At the PET-OMat-S (machine-learned potential) level, cubic NiCuSi (110) in F-43m (7.6-Å-thick slab) shows a specific surface energy of 1.37 J m-2. At the revPBE level, orthorhombic AlSc2N3 (001) in Immm (9.2-Å-thick slab) (remark: doubtful: it includes the strain energy of another functional's geometry) shows a specific surface energy of 2.50 J m-2.